{"compound": "oxygen vacancy (V_O) in amorphous indium gallium oxide with In:Ga = 1:1", "system": "180-atom sample no. 2", "method": "HISS + transition-state theory with r2SCAN prefactors", "remark": "a learned potential made the glass; not checked against measurements; corrected for the glass's own relaxation", "Arrhenius Ea of defect diffusivity D, charge +2, 100–400 °C [eV]": 1.62, "base-10 logarithm of the diffusivity prefactor D0 in cm²/s in the +2 charge state, 100–400 °C": 0.3}
{"compound": "W(110)-(2×1)-O with O in threefold hollows at half-monolayer coverage", "system": "band of the Si-O stretch of O bonded to Si and three W (mixed with the symmetric W-O stretch of O bonded to Si and three W; one mode per cell) at the reacting site after the step SiMe3(NMe2) → SiMe3* + NMe2*, 1.1 nm² cell", "method": "PBEsol", "remark": "the product may have lower forms", "mean internuclear distance r of the bonds taking part in the stretch [Å]": 1.741}
{"compound": "Mo(110) (clean surface)", "system": "N atom (in C2H6NSi; bonded to 2 C and Si) of reacted SiH3(NMe2) (split into C2H6NSi (on Mo) and 3 × H (on Mo)), coverage 0.89 per nm²", "method": "r2SCAN+rVV10", "remark": "other products may be lower", "internuclear distance of the nitrogen-carbon bond [Å]": 1.45, "internuclear distance of the nitrogen-silicon bond [Å]": 1.70, "height relative to the topmost heavy atom of the surface before adsorption [Å]": 3.5}
{"compound": "bare alpha-Al2O3 (0001)", "system": "Cl atom (in Cl3Si; bonded to Si, and to Al of the surface; one of 2 alike) of the adsorbed product of the step SiCl3* → SiCl2* + Cl* (earlier: Si2Cl6 dissociates at its bond to SiCl3; SiCl3 = trichlorosilyl), coverage 0.73 per nm²", "method": "PBEsol ΔSCF on r2SCAN+rVV10 geometries", "remark": "its lab check passed, but had no case like this; the product may have lower forms", "Cl 2p3/2 core ionization energy (relative to the vacuum level of the surface with no adsorbate, calibrated using one experimental peak) [eV]": 204.37}
{"compound": "unpassivated In0.5Ga0.5As(110) surface", "system": "etch step *GaBr + HBr(g) → *GaBr-Br + H (on 1 As), where Br is shared with Ga (HBr splitting its H-Br bond; once the site has reacted with 1 HBr), 1.46 nm² cell", "method": "HSE06-D3(BJ)//r2SCAN+rVV10", "remark": "not checked against measurements; the alloy is an ordered stand-in", "initial-state adsorption energy Ead (negative for binding) [eV]": -0.76, "energy of the product state with respect to the non-interacting reactants [eV]": -0.58}
{"compound": "Al2SiO5 in the amorphous state", "system": "reaction Al-O + H2 → Al-H + H-O of one molecule with one Al-O bond, at one 1.87 Å bond picked as typical, with the attacked Al bonded to 5 O, and the leaving O to 4 Al at angles of 84°, 123° and 138° to the bond", "method": "r2SCAN+rVV10", "remark": "a learned potential made the glass; other bonds change too", "change in zero-point energy on reaction (from the free molecule and the empty glass) [eV]": 0.29}
{"compound": "a-SiO2 terminated by OSi(CH3)3 (2.1 nm⁻²) and OH (2.1 nm⁻²)", "system": "surface O atom (bonded to Si; accepting an H bond from O; 3.5 Å below the adsorbate-free surface's top heavy atom) beside reacted 1,3-dimethylimidazol-2-ylidene (turned into C5H9N2 (with H from the slab, with no bond to the surface)), coverage 0.69 per nm²", "method": "HSE06 ΔSCF on r2SCAN+rVV10 geometries", "remark": "its lab check passed, but had no case like this; one small patch, and a learned potential made the glass; the surface is metastable, as it has a lower form; other products may be lower", "O 1s core ionization energy (relative to the vacuum level of the surface with no adsorbate, calibrated using one experimental peak) [eV]": 534.66, "oxygen 1s core-electron binding energy shift (ΔCEBE) from the same level in the substrate [eV]": -2.88}
{"compound": "the reaction Rh(CH2CHCH2)(CO)2* → Rh(CH2CHCH2)(CO)* + CO* on Rh(211) precovered with 7.5 CO per nm²", "system": "1.07 nm² cell", "method": "harmonic transition-state theory on RPBE//rev-vdW-DF2", "remark": "the layer rearranges into a higher form than its reference, and a lower one may exist; may be too fast, as any rise to the separated fragments isn't counted; the reactant is unbound in this method, so this means little", "log10(kf/s⁻¹) at 200 °C": 5.2, "log10(kf/s⁻¹) at 300 °C": 6.6, "log10(kf/s⁻¹) at 400 °C": 7.5}
{"compound": "c-BN", "system": "Cr_{B} defect, charge -1, spin 2, about Cs symmetry, nucleus: N with 3 B at 1.49 to 1.51 Å and 1 Cr at 1.86 Å, 1.86 Å from the atom with the most spin, mean of 2 alike", "method": "HSE06", "p-orbital spin population in the atom's PAW sphere [electrons]": 0.008}
{"compound": "hydroxylated wurtzite ZnO(0001) surface with a bridging OH density of 5.6 nm⁻²", "system": "reaction O-GaCl2* + H2O → O-GaCl(OH)* + HCl (co-reactant's ligand exchange; following O-H* + GaCl3 → O-GaCl2* + HCl; the grafted Ga is bonded to one O and one OH of the surface), 1.08 nm² cell", "method": "r2SCAN+rVV10", "remark": "the polar slab has an unscreened field; the reference surface relaxed to a lower form", "Ga-O internuclear distance across the new bond in the optimized product structure [Å]": 1.83, "H-O internuclear distance across the new bond in the optimized product structure [Å]": 0.96}
{"compound": "bilayer of a-HfO2 on top of a-SiO2", "system": "interstitial H (charge +1; 0.9 Å into the amorphous SiO2 from the interface; nearest its centre are H at 0.0 Å, O at 1.0 Å and O at 1.7 Å) in a stack", "method": "PBEsol on HSE06 geometries", "remark": "atoms' shifts narrowly missed their lab check; one small model of the interface", "initial-state O 1s core-electron binding energy shift (ΔCEBE) induced by the defect on one atom lying 3.5 Å from its centre, the lower in value of 2 classes at that radius [eV]": 0.40, "defect-induced initial-state O 1s binding-energy shift for one atom 3.5 Å from the defect center (higher-valued of 2 site types at that distance) [eV]": 0.51, "defect-induced initial-state O 1s core-level shift for one atom 3.6 Å from the defect center [eV]": 0.29}
{"compound": "monoclinic ZrO2", "space_group": "P21/c", "system": "nearest-neighbor O_{i}–Nb_{Zr} pair, charge -2, spin 1/2, about C1 symmetry, nucleus: O with 1 Nb at 2.09 Å, 2 Zr at 2.09 to 2.17 Å and 2 O at 2.32 to 2.37 Å, part of the defect, 2.09 Å from the atom with the most spin", "method": "DD-PBE0 on HSE06 geometries", "isotropic ¹⁷O hyperfine constant A_iso [MHz]": -1.21, "electron–nuclear dipolar coupling constant T for ¹⁷O (A∥ = A_iso + 2T) [MHz]": -4.92, "electric quadrupole interaction constant eQV_zz/h of O-17 [MHz]": 2.06, "local spin population from Voronoi analysis [electrons]": 0.029}
{"compound": "hydroxylated h-La2O3(0001) with 10.0 OH nm⁻²", "system": "surface O atom (bonded to 5 La; 3.3 Å below the adsorbate-free surface's top heavy atom) beside the adsorbed product of the step O-H* + AlCl3 → O-AlCl2* + HCl, coverage 0.83 per nm²", "method": "r2SCAN on r2SCAN+rVV10 geometries", "remark": "one of several forms of this termination; the surface is metastable, as it has a lower form; the product may have lower forms; a little less sure, as it converged slowly", "final-state Bader charge of O, including the core-hole charge [e]": -0.85}
{"compound": "reaction Ir(CH2CHCHCH2)(Cp)* → Ir(Cp)* + CH2CHCHCH2* on Ir(111) precovered with 7.4 O per nm²", "system": "1.61 nm² cell", "method": "RPBE//rev-vdW-DF2", "remark": "DFT didn't follow the whole path; the clean surface's value is doubtful; it binds differently on the clean surface", "transition-state destabilisation relative to the clean surface, both energies referenced to the gas (positive = less stable) [eV]": -0.04}
{"compound": "amorphous In-Ga-Zn-O (In:Ga:Zn = 2:1:2)", "system": "Ga atom (bonded to 4 O; 2.70 Å from the defect) at interstitial H (charge -1; as H on metal; nearest metals In at 1.8 Å, In at 2.2 Å, Ga at 2.7 Å, Zn at 2.8 Å and Ga at 2.9 Å)", "method": "r2SCAN", "remark": "not checked against measurements; a learned potential made the glass; usually not the lowest form at this charge; without the cell's charged background, about 0.2 eV higher per unit of positive charge; with the core hole its sign may differ", "Ga 1s binding energy shift in the initial-state approximation, relative to the Ga mean in the pristine film [eV]": -0.12, "change in the atom's initial-state Ga 1s binding energy on introducing the defect [eV]": -0.18}
{"compound": "ClF3 adsorbed on hydroxylated bixbyite Y2O3(111), with 3.1 bridging OH per nm²", "system": "coverage 0.52 per nm², reacted: split into F2Cl (on O and Y) and F (on Y), 1 Cl-F bond opened", "method": "RPBE-D3//r2SCAN+rVV10", "remark": "not checked against measurements; other products may be lower", "E_ads for reactive adsorption from the gas phase (negative if exothermic) [eV]": -4.21}
{"compound": "Al2O3 on (110)-oriented In0.5Ga0.5As", "system": "As atom (bonded to 2 Ga at 2.42 to 2.54 Å, 1 Al at 2.51 Å and 1 In at 2.62 Å; 1.5 Å from the defect's centre; 0.7 Å into the In0.5Ga0.5As from the interface) at an As dangling bond (backed by two Ga and one In) with added F (charge -2; 0.7 Å into the amorphous Al2O3 from the interface) in a stack", "method": "PBEsol ΔSCF on HSE06 geometries", "remark": "atoms' shifts narrowly missed their lab check; one small model of the interface; the alloy is an ordered stand-in; the passivant doesn't stay bonded at the defect; the defect has rebonded away from its first site", "As 3d chemical shift relative to the same atom in the absence of the defect [eV]": -1.01, "As 3d initial-state shift referenced to the same atom without the defect [eV]": -0.90, "screening part of the defect-induced As 3d core-level shift (same atom, with vs. without the defect) [eV]": -0.11}
{"compound": "monoclinic HfO2", "system": "nearest-neighbor Cu_{i}–Sc_{Hf} pair, charge -2", "method": "r2SCAN", "remark": "such values missed their lab check", "initial-state O 1s core-level binding-energy shift relative to the perfect crystal (single atom 1.6 Å from the defect center, lower value of the 2 inequivalent sites at that distance) [eV]": -0.38, "initial-state ΔEB(O 1s) w.r.t. perfect crystal (one atom at r = 1.6 Å from defect center, higher-valued of 2 site types at this r) [eV]": -0.06, "initial-state O 1s core-level binding energy shift relative to the pristine crystal for an atom 2.4 Å from the defect center [eV]": -0.52, "initial-state O 1s core-level binding energy shift relative to the pristine crystal for an atom 2.5 Å from the defect center [eV]": -0.53, "initial-state O 1s core-level binding energy shift relative to the pristine crystal for an atom 2.8 Å from the defect center [eV]": -0.51, "initial-state O 1s core-level binding energy shift relative to the pristine crystal for an atom 3.0 Å from the defect center [eV]": -0.25}
{"compound": "amorphous In-Ga-Zn-O (In:Ga:Zn = 1:2:1)", "system": "Ga atom (neighbours O at 1.84, 1.88, 1.88 and 1.93 Å; nearest metal Ga at 2.85 Å; 2.32 Å from the defect) at an O vacancy holding one H (charge 0; as H on metal; the missing O was bonded to 1 In and 2 Ga; nearest metals Ga at 1.8 Å, Ga at 2.3 Å, Ga at 3.1 Å, In at 3.4 Å and Ga at 3.5 Å)", "method": "r2SCAN", "remark": "not checked against measurements; a learned potential made the glass; this method's Ga and In couplings were 30 to 70% too small in two measured radicals; the isotropic part lacks core polarization; this form is never the stable one in HSE06", "⁶⁹Ga Fermi-contact hyperfine constant [MHz]": 59.6, "principal ⁶⁹Ga hyperfine coupling constant of smallest magnitude [MHz]": 57.0, "⁶⁹Ga hyperfine tensor eigenvalue of second-largest magnitude [MHz]": 58.1, "⁶⁹Ga hyperfine coupling Azz (largest-magnitude principal value) [MHz]": 63.7}
{"compound": "SiI2N(CH3)2(ads) → N(CH3)2(ads) + SiI2(ads) on C54-TiSi2(131), Si/Ti-terminated, Miller indices referred to axes a < b < c", "method": "r2SCAN+rVV10//rev-vdW-DF2", "remark": "the same calculation in rev-vdW-DF2 missed its lab check; an adsorbate has partly split; further bonds break past the saddle", "activation barrier relative to the adsorbed reactant [eV]": 0.81}
{"compound": "amorphous In-Ga-Zn-O (In:Ga:Zn = 2:1:3)", "system": "O atom (bonded to 1 In and 3 Zn; to 2 In and 2 Zn without the defect; 2.49 Å from the defect) at interstitial H (charge -1; as H on metal; nearest metals Zn at 1.7 Å, In at 1.8 Å, Zn at 2.7 Å, Zn at 2.8 Å and Zn at 3.0 Å)", "method": "LAK on r2SCAN geometries", "remark": "such values missed their lab check; a learned potential made the glass; usually not the lowest form at this charge; includes a lasting rearrangement of the glass", "NQCC C_Q for ¹⁷O [MHz]": -1.75}
{"compound": "acid-mediated (H3O⁺) hydrolytic rupture of the Ge–O bond in the oxidized-SiGe model compound Ge(OH)3-OSiH3 in water", "system": "6 further explicit waters, etchant at 1 mol/L, associative path", "method": "r2SCAN-D4/SMD//B3LYP-D4", "remark": "this method missed its lab check; in ωB97M-V/SMD it lies below a neighboring minimum, so is no barrier from that side; probably too high, as the hydronium must stay beside the bond", "free energy of the second transition state (2 hydrogen transfers) with respect to the isolated reactants at 25 °C [kJ mol⁻¹]": 27.6}
{"compound": "O vacancy near the interface of amorphous Al2O3 on monolayer WSe2", "system": "2.5 Å into the amorphous Al2O3 from interface 2, at a site bonded to 3 Al, Fermi level at the VBM of monolayer WSe2, against O2 molecules", "method": "HISS", "remark": "one site in one model; not converged with the cell's size; a lower structure may be missing; not checked against measurements", "ΔEf, charge state +2 [eV]": 5.30}
{"compound": "wurtzite ZnO with Cd on 8.33% of the cation sites", "system": "(0001) film at -1% biaxial strain, one quasi-random Zn44Cd4O48 cell", "method": "r2SCAN+rVV10", "remark": "not checked against measurements", "open-circuit longitudinal sound velocity along the c axis [km/s]": 6.45}